Computed values

| compound | space group | system | method | remark | result |
|---|---|---|---|---|---|
| Rb₂InGe₄As₇ | Cm | (201̄) surface plane | r2SCAN+rVV10 | perhaps lowered by a distortion | E_surf 0.5 J m-2 |
| HfSnO₄ | Cmmm | - | an optimally tuned hybrid (PBE-based) | - | tuned short-range exact-exchange mixing parameter 26.0 %; Wannier function spread (tuning orbital) 0.93 Å² |
| Zr₃P | P4₂/n | - | DFT (r2SCAN) | - | formation energy per atom -0.9 eV per atom |
| Nb₂Cr₂C₃ | Cmcm | - | DFT (r2SCAN) | - | magnetization M 0.0 Bohr magnetons per atom |
| TaNi₇P₂ | I4/mmm | - | DFT (r2SCAN) | - | magnetization M 0.0 Bohr magnetons per atom |
| CsK₃ | P6₃/mmc | (0001) surface plane | r2SCAN+rVV10 | - | work function Φ 2.3 eV |
| Sr3Mg7Sn4 | C2/m | - | r2SCAN+rVV10 | - | magnetization M 0.0 Bohr magnetons per atom |
| GdCuSb₂ | P4/nmm | (111) surface plane | DFT (r2SCAN) | - | work function Φ 4.1 eV |
| Y₂GaSi | Amm2 | - | DFT (r2SCAN) | - | cell volume per atom 23 Å³/atom |
| CaBi₂Se₄ | R3̄m | (0001) surface plane | RPBE | - | DFT-RPBE adsorption energy E_ads of O 2.34 eV; DFT-RPBE adsorption energy E_ads of S 1.31 eV; oxygen adsorption energy minus sulfur adsorption energy calculated with the RPBE functional 1.028 eV |
| DyFeSi | P4/nmm | - | DFT (r2SCAN) | - | formation energy per atom -0.6 eV per atom |
| Ta4Os | R-3m | slab: large | DFT (r2SCAN) | - | adsorption energy E_ads of H at the r2SCAN level -1.091 eV |